Computed values

Task: estimate the HSE06 hybrid DFT result for a neutral Au-on-Zn antisite in Au4ZnGe in Fddd (36-atom cell, from the pure elements) (remark: doubtful: it includes the strain energy of another functional's geometry).
Answer: formation energy 0.7 eV

Q: What does PET-OMat-S (machine-learned potential) give for a neutral Pt self-interstitial in rhombohedral Pt4CuSe8 in R-3m (pure-element reservoirs, 26-atom supercell)?
A: The formation energy is 0.7 eV.

Task: estimate the vdW-DF-cx result for the (11-20) surface of ScBN2 in P3m1 (4.6 Å film).
Answer: electron affinity 1.8 eV

Q: What does DFT (PBEsol) give for a neutral Sb vacancy (site 2 of 5) in In5Ga2As2Sb5 in R3m (42-atom cell) (remark: doubtful: it relaxed to a cell whose proportions differ from the given one's by over 8%)?
A: The density of states within about 0.4 eV of the Fermi level is 0.226 states/eV per atom.

Q: What does PET-OMAD-S (machine-learned potential) give for orthorhombic TaNbPd4 in Cmmm?
A: The energy of mixing from TaPd2 and NbPd2 in the I4/mmm structure is -0.943 meV/atom.

Q: What does HSE06 hybrid DFT give for O-site N (site 3 of 4) in orthorhombic V2TiMoO8 in Cmm2 (1 of 16 replaced) (remark: doubtful: it includes the strain energy of another functional's geometry)?
A: The substitution energy is 3.8 eV.

Q: What does r2SCAN meta-GGA give for monoclinic MgRhZn in Pm?
A: The volume is 15 Å³/atom.

Q: What does PET-OMat-S (machine-learned potential) give for monoclinic Ba2Ir2AlIn7 in P2/m?
A: The transverse speed of sound in a polycrystal is 1.876 km/s and the elastic Debye temperature is 211.0 K.